Simulation summary

vapor-phase conversion of Hf(C2H5)F3 and Zn(C2H5)2 into Hf(C2H5)2F2 and Zn(C2H5)F by exchange of ligands by ωB97X-D3(BJ) => r(Hf–F) of the reacting bond in the first reactant 1.91 Å, MBO of the reacting Hf–F bond in reactant 1 0.97, Hirshfeld charge q_Hf in reactant 1 0.95 e, length of the reacting Zn–C bond in the second reactant 1.96 Å, MBO of the reacting Zn–C bond in reactant 2 0.97, charge on the zinc centre in the second reactant by Hirshfeld partitioning 0.48 e
the product complex of the gas-phase protolysis HfH2F2 + H2 → HfH3F + HF, singlet by ωB97X-D3(BJ) => r_Hf–F (bond cleaved in the reaction) 2.52 Å, MBO of the Hf–F bond that breaks in the reaction 0.16, length of the H-H bond cleaved in the reaction 3.35 Å, MBO(H–H), bond broken by the reaction 0.00, Hf-H internuclear distance for the bond formed in going from reactants to products 1.85 Å, Hf-H Mayer bond order (bond formed by the reaction) 0.97
post-reaction complex of the gas-phase protolysis HfCl3F + HCl → HfCl4 + HF, calculated as a singlet by ωB97X-D3(BJ) => r_Hf–F (bond cleaved in the reaction) 2.46 Å, MBO of the Hf–F bond that breaks in the reaction 0.21, r_H–Cl (bond cleaved in the reaction) 2.30 Å, MBO of the H–Cl bond that breaks in the reaction 0.07, Hf-Cl internuclear distance for the bond formed in going from reactants to products 2.38 Å, Hf-Cl Mayer bond order (bond formed by the reaction) 0.98